Calculated properties

ωB97M-V//ωB97X-D3(BJ) run on the gas-phase dissociative electron attachment e⁻ + Ru(allyl)I(CO)2 → Ru(allyl)(CO)2⁻ + I (remark: not checked against measurements) finished: 0 K thermochemical limit for the reaction = 0.51 eV
CCSD(T)//ωB97X-D3(BJ) run on gas-phase ion-pair formation e⁻ + SiH2(OiPr) → SiH(OiPr)⁺ + H⁻ + e⁻ (remark: not checked against measurements) finished: 0 K thermochemical limit for the reaction = 9.81 eV